First-principles data

Compound	Space group	System	Method	Remark	Result
diamond-cubic germanium	Fd-3m	substitutional Cu dopant (Cu(Ge)), most stable geometry for each charge state	DD-r²SCAN	the spin is unsure	relaxation volume of the defect with charge 0 -3.6 Å^3; biaxial strain coefficient of the formation energy, (001) plane, tensile strain positive, charge state q = 0 22 meV/%; strain coefficient of the formation energy for uniaxial stress along [110], tension positive, charge state q = 0 11 meV/%
the gas-phase dissociative electron attachment e⁻ + AlCl(PH3) → AlCl⁻ + PH3	-	-	ωB97M-V//ωB97X-D3(BJ)	not checked against measurements	0 K thermochemical threshold energy 0.08 eV
pristine (100) surface of TiN	-	reaction Ru(EtCp)2 → C14H17Ru* + H* (by C-H scission, on the surface's metal atoms; Ru(EtCp)2 = bis(ethylcyclopentadienyl)ruthenium) at a full inhibitor layer of butylamine (bound by BuNH2 → C4H10N* + ½ H2; 5.6 per nm²), at a gas pressure of 10 Pa, in a 1.78 nm² simulation cell	transition-state theory on optB88-vdW//r²SCAN+rVV10	not checked against measurements; a higher saddle may lie on the way; from a constrained structure, not a true saddle; other bonds change too; with estimated vibrations	log10 of the reverse rate constant in s⁻¹ at 250 °C 9.1; log10 of the fraction of impinging molecules that react at 250 °C -26.5
amorphous multicomponent oxide with In, Ga and Zn cations in a mole ratio of 3:1:2	-	Zn atom (bonded to 4 O; 3.89 Å from the defect) at an O vacancy holding one H (charge +1; as H on metal; the missing O was bonded to 2 In and 2 Zn; nearest metals Zn at 1.8 Å, In at 2.1 Å, In at 2.5 Å, Zn at 2.6 Å and In at 3.1 Å)	r²SCAN	not checked against measurements; a learned potential made the glass; without the cell's charged background, about 0.2 eV higher per unit of positive charge; with the core hole its sign may differ	Zn 1s binding energy shift in the initial-state approximation, relative to the Zn mean in the pristine film -0.11 eV; initial-state Zn 1s core-level binding energy shift relative to the same atom in the defect-free structure 0.01 eV
loss of O from cyclo[CH(O)CHCHCHCHCH](a) to yield C6H6(a) + O(a) on Mo(321)	-	-	RPBE//rev-vdW-DF2	not checked against measurements	reaction energy E_rxn, non-interacting separate adsorbates -1.52 eV
amorphous multicomponent oxide with In, Ga and Zn cations in a mole ratio of 1:2:1	-	Ga atom (neighbours O at 1.80, 1.86 and 1.92 Å; nearest metal Ga at 2.78 Å; 2.54 Å from the defect) with the most spin in its sphere at an O vacancy holding one H (charge 0; as H on metal; the missing O was bonded to 1 In, 1 Ga and 1 Zn; nearest metals In at 2.0 Å, Zn at 2.1 Å, Ga at 2.5 Å, Ga at 3.2 Å and Zn at 3.5 Å)	r²SCAN	a learned potential made the glass; this form is never the stable one in HSE06	local s spin magnetization inside the PAW sphere 0.070 electrons; p-orbital spin population in the atom's PAW sphere 0.101 electrons; on-site d spin population (PAW sphere) 0.017 electrons
wurtzite aluminium nitride	P63mc	complex of a N vacancy defect and S replacing N (Vac(N)–S(N)), in the most stable geometry along its diffusion pathway	GGA-PBEsol	the pair may not be bound; a rival form or path lies close; not checked against measurements	relaxation volume (charge state +2, electron reservoir at the VBM) 11.6 Å^3; V_rel (q = +2, EF = CBM) 24.8 Å^3
atomic Br adsorbed on Si/Ti-terminated C54-TiSi2(131) (axes a < b < c)	-	-	rev-vdW-DF2	this method missed its lab check	Ead (negative = bound) -3.78 eV; E_f (vs. HBr(g), H2(g)) -2.09 eV